Computed values

We ran r2SCAN+rVV10 on Ca<sub>2</sub>NiGe (space group R3m) and found that its formation energy per atom is -0.5 eV/atom.